| formula | symmetry | case | method | result |
|---|---|---|---|---|
| Ge3Si5 | Cm | +2% uniaxial strain along [100] | GFN1-xTB (tight binding) | energy relative to the unstrained structure 3.309 meV/atom; σ_uniaxial (tensile > 0) 2.332 GPa |
| NaAlTe2 | I4/mcm | -1% biaxial strain in the (001) plane | PET-OMAD-S (machine-learned potential) | energy relative to the unstrained structure 0.591 meV/atom; ⟨σ_∥⟩ (tension positive) -0.360 GPa |
| Cu6ZnGe | P-6m2 | -0.8% biaxial strain in the (0001) plane | PET-OMAD-S (machine-learned potential) | energy relative to the unstrained structure 1.119 meV/atom; ⟨σ_∥⟩ (tension positive) -1.864 GPa |
| pyrochlore Hg2Nb2O7 | - | +1% biaxial strain in the (001) plane | r2SCAN+SOC | energy relative to the unstrained structure 2.112 meV/atom; ⟨σ_∥⟩ (tension positive) 2.552 GPa |
| GeSi3O8 | C2 | -2.4% biaxial strain in the (100) plane | MACE-MPA-0 (machine-learned potential) | energy relative to the unstrained structure 2.309 meV/atom; ⟨σ_∥⟩ (tension positive) -1.000 GPa |
| VTaC2 | P-6 | -2.4% biaxial strain in the (11-20) plane | MACE-MPA-0 (machine-learned potential) | energy relative to the unstrained structure 11.07 meV/atom; ⟨σ_∥⟩ (tension positive) -6.993 GPa |
| HfZrO4 | Cmmm | -2% biaxial strain in the (001) plane | PBEsol | energy relative to the unstrained structure 12.08 meV/atom; ⟨σ_∥⟩ (tension positive) -7.568 GPa |
| tetradymite-type Sb2SeTe2 | R-3m | +3% uniaxial strain along [11-20] | PBE+D3(BJ) | energy relative to the unstrained structure 4.649 meV/atom; σ_uniaxial (tensile > 0) 1.660 GPa |
| ZrWTe8 | P422 | +2.4% biaxial strain in the (001) plane | PET-MAD-S 1.6 (machine-learned potential) | energy relative to the unstrained structure 8.860 meV/atom; ⟨σ_∥⟩ (tension positive) 1.827 GPa |
| ZrTiO4 | I-4m2 | -1.2% uniaxial strain along [110] | LDA | energy relative to the unstrained structure 0.780 meV/atom; σ_uniaxial (tensile > 0) -1.593 GPa |
| Hf2Zr3O10 | C2/m | +3% shear strain between [001] and [010] | SevenNet-0 (machine-learned potential) | energy relative to the unstrained structure 2.088 meV/atom; shearing stress 1.998 GPa |
| SnSiO4 | Pmn21 | +1.2% biaxial strain in the (001) plane | rigid-ion Morse (force field) | energy relative to the unstrained structure 3.548 meV/atom; ⟨σ_∥⟩ (tension positive) 4.605 GPa |